According to HSE06, CdAl4P4Te (R3m) (+2% uniaxial strain along [11-20], other dimensions held) has a calculated energy gap of 0.87 eV.

According to PBEsol, Ge1 Pd1 Ti1 (P6̄2m, hexagonal) (uniaxial strain ∥ [112̄0]: -1%) has a DOS within ~0.2 eV of EF of 0.564 states/eV per atom, an E_strain of 0.855 meV/atom and a tension-positive uniaxial stress of -1.621 GPa.

Experiment gives unstrained PtSi (B31, Pnma) a band gap of 0 eV (a metal, no gap). At the HSE06 level, orthorhombic PtSi (Pnma, orthorhombic) (biaxially strained by -1.5% in the (100) plane) shows a calculated energy gap of 0.00 eV.

According to LDA, Mg2 S1 Se4 Te1 Zn4 (C2/m, monoclinic) has a V/N of 19.1 Å^3/atom.

According to PBEsol, Ag1 Mg4 Sc4 Zn1 (Cmmm, orthorhombic) (remark: doubtful: it relaxed to a cell whose proportions differ from the given one's by over 8%) has a θD from elastic constants of 299.0 K.

At the PBEsol level, Ba2 Sc1 Sr1 (F4̄3m, cubic) shows a ρ(300 K) of 85.2 μΩ·cm.

According to r2SCAN, tetragonal GeP has a ρ(300 K) of 6.4 μΩ·cm.

At the SevenNet-0 (machine-learned potential) level, CsPbO6I (P312) shows a V/N of 20.4 Å^3/atom.

According to HSE12+SOC, Al3 Ir4 W1 (P4/mmm, tetragonal) (with the lattice vectors of WCu₄Al₃) (remark: doubtful: it relaxed to a cell whose proportions differ from the given one's by over 8%) has a DOS within ~0.2 eV of EF of 0.105 states/eV per atom.

According to rVV10, F5 P1 (P6₃/mmc, hexagonal) (remark: doubtful: two programs disagree under rVV10) has a V/N of 13.2 Å^3/atom.

At the PBEsol level, Ge2 La1 Rh1 Zn1 (I4̄m2, tetragonal) shows a bulk modulus B of 113 GPa.

According to PBEsol, O8 Pb1 Rb2 Se2 (R3̄m, rhombohedral) (with the lattice vectors of K₂PbSe₂O₈) has a wavenumber of the lowest-lying optical phonon at the Brillouin zone centre (negative if imaginary) of -30.55 1/cm, an average electronic part of the relative permittivity of 3.445, a direction-averaged n(0) of 1.856 and a birefringence (ne − no) of -0.096.

According to r2SCAN, Cu1 La1 Se3 Sr1 (P2₁/m, monoclinic) (remark: without LO-TO splitting) has a highest-frequency Γ mode without LO–TO splitting of 193 1/cm.

At the GLLB-SC level, CN (Pnnm) (-1% uniaxial strain along [010]) shows a calculated Eg (direct) of 6.175 eV.

At the HSE06 level, ScRh3B2 (P6/mmm) (+4.5% shear strain between [0001] and [1-100]) shows a wavenumber of the lowest-lying optical phonon at the Brillouin zone centre (negative if imaginary) of -30.38 1/cm.

At the DD-PBE0 level, Ga1 In1 O6 Sn1 Sr1 (R3, rhombohedral) (with the lattice vectors of SrAlInSnO₆) shows a calculated Eg (direct) of 4.387 eV.

At the r2SCAN level, Al7 As1 In1 N5 P2 (Pm, monoclinic) (uniaxial strain ∥ [010]: +2%) shows a V/N of 14.6 Å^3/atom.

At the WC level, C1 Mg1 Ni1 Rh2 (P4/mmm, tetragonal) (biaxially strained by -2.4% in the (110) plane) shows a V/N of 12.0 Å^3/atom.

At the PET-MAD-S 1.6 (machine-learned potential) level, Mg3Cu2In (P4/mmm) (+0.75% biaxial strain in the (001) plane) shows a V/N of 17.6 Å^3/atom.

At the r2SCAN level, Ag2 Br2 Hg1 I2 (P1, triclinic) shows a wavenumber of the lowest-lying optical phonon at the Brillouin zone centre (negative if imaginary) of 20.98 1/cm.

According to LAK, Al2 Pt1 Ru1 (P4/mmm, tetragonal) has a DOS within ~0.2 eV of EF of 0.147 states/eV per atom.

According to vdW-DF2, Ge1 Se4 Sr2 (P2₁/m, monoclinic) has a formation energy from the elements of -1.33 eV/atom.

According to HSE12s, Al1 Cu2 Se4 Tl1 (I4̄, tetragonal) has a calculated Eg (direct) of 0.866 eV.

According to PBEsol, Hg1 Pb2 Se6 Sn3 (C2/m, monoclinic) (remark: without LO-TO splitting) has a highest-frequency Γ mode without LO–TO splitting of 152 1/cm.

At the r2SCAN+D4 level, Ag1 Al1 S2 (R3̄m, rhombohedral) shows a formation energy from the elements of -0.92 eV/atom.

According to r2SCAN+D3(BJ), Ga1 In3 S3 Te1 (Pm, monoclinic) (remark: doubtful: it includes the strain energy of another functional's geometry) has a formation energy from the elements of -0.62 eV/atom.

According to r2SCAN, Al3 P2 Sb1 (I4̄m2, tetragonal) (uniaxial strain ∥ [001]: +1%) has a V/N of 23.3 Å^3/atom.

According to MACE-MPA-0 (machine-learned potential), Y3Ir2Cu (P4/mmm) has a formation energy from the elements of -0.63 eV/atom.

At the PBEsol level, Au2In3Sn (R3m) shows an elastic stiffness constant C33 of 101.8 GPa, an elastic stiffness constant C44 of 20.72 GPa, a Drude ħω_p (rms average over x, y and z) of 6.549 eV, an intraband plasma energy for polarisation parallel to the basal plane of 6.514 eV, a bare c-axis plasma frequency ωp,c of 6.619 eV and a directionally averaged resistivity–mean free path product of 12.35 10⁻¹⁶ Ω m².

According to MACE-MPA-0 (machine-learned potential), Br6 Cs1 Pb1 Sb1 (P312, trigonal) has an elastic stiffness constant C44 of 2.66 GPa, a Poisson's ratio from the Hill-averaged bulk and shear moduli of 0.355, a polycrystalline longitudinal sound velocity of 1.720 km/s, a polycrystalline shear wave velocity of 0.815 km/s and a θD from elastic constants of 75.56 K.

According to PBEsol, Pd2 Sn1 Zr1 (P6₃/mmc, hexagonal) (remark: without LO-TO splitting) has a highest-frequency Γ mode without LO–TO splitting of 204 1/cm.

At the DD-RSH-CAM level, In2 Mg1 Se2 Te2 (P1, triclinic) shows a calculated energy gap of 2.16 eV.